r²SCAN gives Zr2MnZn3 in R-3m a magnetic moment of 0.00 μB per atom.
TPSS gives Heusler AlCo2Ta (-1.5% [110] uniaxial strain) a magnetic moment of 0.50 μB per atom. As measured, unstrained AlCo2Ta (L2_1, Fm-3m) has a saturation moment per atom of 0.375 μB.
LDA+U predicts that FeBiO3 in R-3c has a magnetic moment of 1.00 μB per atom. As measured, FeBiO3 (perovskite) has a saturation moment per atom of 0.01 μB (in a saturating field, 5 K, weak ferromagnetism of canted antiferromagnet, epitaxial film, SQUID magnetometry).
rVV10 predicts that MnBa2O2Cl2 in I4/mmm (remark: not the ground state) has a magnetic moment of 0.66 μB per atom.
LDA predicts that Cu4RhFe in Amm2 has a magnetic moment of 0.51 μB per atom.
PBEsol+U predicts that ZnNi2V2O8 in Cmce has a magnetic moment of 0.31 μB per atom.
HSE predicts that Al5CoTaTi in P4/mmm (remark: not the ground state) has a magnetic moment of 0.43 μB per atom.
HSE gives L12 Ni3V in Pm-3m a magnetic moment of 0.28 μB per atom.
AM05+U gives PtGdInGe2 in I-4m2 a magnetic moment of 1.43 μB per atom.
r²SCAN gives PtRhCaO6 in P312 a magnetic moment of 0.33 μB per atom.
LDA predicts that PtCo3N in Pm-3m ((001)-plane biaxial strain: -2%) has a magnetic moment of 0.99 μB per atom.
GGA-PBEsol predicts that Ni3Ag2CuO6 in C2/m has a magnetic moment of 0.18 μB per atom.
LDA gives AuNi2Si in P4/mmm (constrained to the Ni2AuGa lattice) (remark: doubtful) a magnetic moment of 0.00 μB per atom.
GGA-PBEsol predicts that CaEr2S3 in P-3m1 has a magnetic moment of 0.76 μB per atom.
LDA+U+SOC predicts that Zn2Ag2Eu in I4/mmm has a magnetic moment of 1.43 μB per atom.
HSE predicts that Zn2Fe in Cmcm has a magnetic moment of 0.91 μB per atom.
GGA-PBEsol predicts that Au2Ti in I4/mmm ((100)-plane biaxial strain: -1.2%) has a magnetic moment of 0.08 μB per atom.
LDA gives NiPdAg3 in P2/m (at 8 gigapascals) a magnetic moment of 0.00 μB per atom.
mBEEF gives GeCu2O4 in C2/c (+2.4% [100] uniaxial strain) a magnetic moment of 0.00 μB per atom.
WC predicts that Sr2YFeO6 in Fm-3m (remark: not the ground state) has a magnetic moment of 0.30 μB per atom.
mBEEF gives PbFe2Ba3O9 in P-3m1 (remark: not the ground state) a magnetic moment of 0.53 μB per atom.
HSE gives FrOsF6 in R-3m (+1% biaxial strain in the (10-10) plane) a magnetic moment of 0.38 μB per atom.
GGA-PBEsol predicts that Co3CaB in Pm-3m has a magnetic moment of 0.38 μB per atom.
HSE predicts that Fe3Al2Pb in P-6m2 has a magnetic moment of 1.24 μB per atom.
OFR2 predicts that Co2YP2 in I4/mmm (-2.4% biaxial strain parallel to (100), zero out-of-plane strain) has a magnetic moment of 0.26 μB per atom.
MS1 predicts that MnSr2O2Cl2 in I4/mmm (-0.8% [001] uniaxial strain) has a magnetic moment of 0.71 μB per atom.
GGA-PBEsol gives MnCo2Al4 in R-3m (remark: not the ground state) a magnetic moment of 0.44 μB per atom.
PBEsol+SOC predicts that Al4CoAs4Se in R3m has a magnetic moment of 0.28 μB per atom.
HISS predicts that ZrCoF6 in R-3 has a magnetic moment of 0.38 μB per atom.
rMS-RPBEl gives TlNi2Pd in P4/mmm a magnetic moment of 0.23 μB per atom.
optB88-vdW predicts that Mn2RuAl2Ga in I4mm has a magnetic moment of 0.78 μB per atom.
r²SCAN gives Au8CrZr in P4/m (constrained to the ZrTiAu8 lattice) a magnetic moment of 0.36 μB per atom.